Crystal  System  Method  Remark  Absolute IR intensity A per cell (E-field perpendicular to the surface) [km/mol]
otherwise hydrogen-covered silicon (110) face  band of the Si-H stretch of SiH bonded to three Si (3 modes per cell) at the reacting site before the step SiHCl3(g) → SiHCl2* + Cl* (at two bonded surface atoms (bare Si and bare Si)), lateral cell size 1.3 nm²  rev-vdW-DF2  not checked against measurements  26